Task: estimate the DFT-PBEsol result for rhombohedral Cd₄PbS₃Te₂ (space group R3m) (remark: doubtful: the gap is so narrow that the bands may be inverted).
Answer: directionally averaged hole effective mass (harmonic mean) 0.223 m_e

Task: estimate the DFT-r2SCAN result for NbTiSb (space group P4/nmm).
Answer: theoretical density 7.661 g/cm³, mean NN distance 2.783 Å, unit-cell edge length a 3.874 Å, unit cell dimension c 7.582 Å and mean bond length between the Nb site and its 5 nearest neighbours 2.834 Å

Q: What does DFT-r2SCAN give for tetragonal Pd₂NiGa (space group P4/mmm)?
A: The longitudinal sound velocity v_l (polycrystalline) is 5.041 km s⁻¹, the polycrystalline transverse sound velocity is 2.471 km s⁻¹ and the θ_D from elastic constants is 346.7 K.

Task: estimate the DFT (LDA) result for trigonal Sc₃As₂S (space group P-3m1) (+3.6% biaxial strain in the (0001) plane, other dimensions held) (remark: without LO-TO splitting).
Answer: top zone-centre optical mode 276 cm^-1